{"compound": "cotunnite HfO2", "space_group": "Pnma, #62", "system": "-1% biaxial strain in the (010) plane", "method": "MACE-MPA-0+D3(BJ) (machine-learned potential)", "E_strain [meV/atom]": 3.143, "average of the two in-plane principal stresses (tension taken as positive) [GPa]": -5.140}